With r2SCAN, we obtain for an In atom (bonded to 6 O at 2.13 to 2.33 Å) in amorphous InGaZnO₄ cooled from the melt at 270 K/ps (melt-quench model no. 7, without defects) (remark: such values missed their lab check, which had only other elements; a learned potential made the glass) a C_Q (e²qQ/h) of ¹¹⁵In of -183 MHz and an electric field gradient asymmetry parameter of 0.53.